Simulation summary

CuAl in C2/m, monoclinic, antisite disorder, LRO parameter 0.90, ordered = 1, random = 0 / LDA on PBEsol geometries / density of states at the Fermi level: 0.21 states/(eV atom) / energy per atom relative to the perfect crystal: 0.033 eV/atom